Calculated properties

Within RPBE//r2SCAN+rVV10, the reaction F(g) → F(surface) on bare buckled-dimer Si(100), p(2×2) cell, following fluorine adsorption to 1.7 × 10¹⁴ cm⁻² (1.18 nm² surface cell) (remark: r2SCAN+rVV10 missed its lab check on metals) is found to have a mean reaction energy between zero coverage and this coverage of -5.35 eV.
The reaction HBr(g) → Br(surface) + 1/2 H2(g) on initially bare Al(110), after adsorbing 17.8 Br per nm² (0.90 nm² cell) was studied in RPBE//r2SCAN+rVV10 (remark: r2SCAN+rVV10 missed its lab check; a rebuilt layer, which a real surface needn't reach), where its mean reaction energy between zero coverage and this coverage equals -0.74 eV.
Within r2SCAN+rVV10, the reaction OH(surface) + 1/2 Cl2(g) → Cl(surface) + 1/2 O2(g) + 1/2 H2(g) on amorphous HfO2 after Cl-for-OH substitution at 5.0 nm⁻², from an initial OH coverage of 6.7 nm⁻² (1.20 nm² surface cell) (remark: not checked against measurements; a rebuilt layer, which a real surface needn't reach; one patch of a glass that a learned potential made) is found to have a mean reaction energy between zero coverage and this coverage of 1.27 eV.
Within RPA@PBEsol//r2SCAN+rVV10, the reaction NH2(surface) + HBr(g) → Br(surface) + NH3(g) on AlN(0001) with every outermost Al singly capped (NH2:NH3 = 3:1), following NH2 → Br ligand exchange at 3.0 nm⁻² (1.00 nm² surface cell) (remark: not checked against measurements; a rebuilt layer, which a real surface needn't reach; the polar slab has an unscreened field) is found to have a mean reaction energy between zero coverage and this coverage of -0.91 eV.
Within RPBE//r2SCAN+rVV10, the reaction H2S(g) → S(surface) + H2(g) on initially bare Cu(111), after adsorbing 9.1 S per nm² (0.66 nm² cell) (remark: r2SCAN+rVV10 missed its lab check; a rebuilt layer, which a real surface needn't reach) is found to have a mean reaction energy between zero coverage and this coverage of -0.41 eV.